According to DFT (r2SCAN), CsB3O3F2(OH)2 (P21/c) has an n-type DOS effective mass of 0.57 m_e, a CB effective density of states at 300 K of 1.1e+19 per cm³, an energy of the next conduction band above the lowest one of 0.53 eV, a hole mass of 9.1 m_e, a hole DOS effective mass of 11 m_e and an effective density of states in the valence band at 300 K of 9.1e+20 per cm³. According to DFT (r2SCAN), VCuAl2 (P4/mmm) has a ħω_p of 3.41 eV, an rms band velocity at the Fermi level of 4.25 ×10⁵ m/s, a product of electrical resistivity ρ and carrier mean free path λ of 19.6 ×10⁻¹⁶ Ω m², a lowest Drude plasma frequency of 3.00 eV, a plasma frequency along the direction where it is highest of 4.11 eV and an electrical resistivity times electron mean free path (ρ·λ) for transport along the best axis of 14.2 ×10⁻¹⁶ Ω m². According to r2SCAN + SOC, CsAg2Cl3 (Immm) has a spin-splitting energy ΔE (VB) of 0.00 meV, a valence-band spin-splitting strength αv of 0.00 eV Å, a spin-orbit-induced spin splitting in the conduction band of 0.00 meV and a spin-splitting coefficient αCB of 0.00 eV Å. At the DFT (r2SCAN) level, Ta2NiPd6 (Fmmm) shows a Bader partial charge averaged over Ta sites of 1.51 e, a Bader partial charge averaged over Ni sites of -0.20 e and a Bader partial charge averaged over Pd sites of -0.47 e. According to DFT (r2SCAN), CrMnIrSi (F-43m) has an incompressibility of 201 GPa. According to hybrid DFT (HSE06), CsRa2Co2F9 (R3m) has a calculated direct band gap of 5.21 eV and a calculated energy gap including spin-orbit interaction of 5.16 eV. At the DFT (r2SCAN) level, YIrAs (I41md) shows a free-carrier plasma energy without interband screening of 3.37 eV, a minimum principal-axis bare plasma energy ħω_p,min of 2.26 eV, a first (lowest) plasmon energy of 15.20 eV, a total solar absorptance of an opaque surface of 50 %, a visible light transmittance of a 10 nm film of 28 % and a hyperbolic spectral bandwidth Δ(ħω) of 0.00 eV. According to r2SCAN+rVV10, C17H17NO4Zn (C2) has a stiffness matrix element C11 of 31.2 GPa, a stiffness matrix element C12 of 10.7 GPa, a stiffness matrix element C13 of 8.0 GPa, a stiffness matrix element C22 of 14.5 GPa, a stiffness matrix element C23 of 8.5 GPa and a stiffness matrix element C33 of 16.5 GPa. At the r2SCAN+U+rVV10 level, NaHgMnCl6 (C2/c) shows a largest sphere-integrated spin magnetisation of 3.79 μ_B. At the hybrid DFT (HSE06) level, Ca2AgScTe4 (P2/m) shows a calculated direct band gap of 1.27 eV, a calculated energy gap including spin-orbit interaction of 0.76 eV and a calculated direct gap Eg,dir with spin-orbit coupling included of 0.98 eV. At the r2SCAN+rVV10 level, CuHgUI6 (C2) shows a Bader partial charge averaged over Cu sites of 0.42 e, a Bader partial charge averaged over Hg sites of 0.40 e, a Bader partial charge averaged over U sites of 1.89 e and a Bader partial charge averaged over I sites of -0.45 e. According to r2SCAN+U, KFeMo2O8 (P-3m1) has a Vzz(K) of -2.72 ×10²¹ V/m², a K-site field-gradient asymmetry parameter of 0.00, a modulus of the potassium nuclear quadrupole coupling e²Qq/h of 3.97 MHz, a highest-frequency K NQR line of 1.99 MHz, a Vzz(Fe) of -0.77 ×10²¹ V/m² and a Fe-site field-gradient asymmetry parameter of 0.01.